Simulation summary

GaAlSb2 (space group P-4m2), Sr on Al's site, an ordered alloy | DFT-HSE06 | distance from the Sr atom to its nearest neighbour, Sb (charge 0): 3.04 Å | displacement of the Sr atom from the lattice site (charge 0): 0.93 Å | distance from the Sr atom to its nearest neighbour, Sb (charge -1): 3.10 Å | displacement of the Sr atom from the lattice site (charge -1): 0.98 Å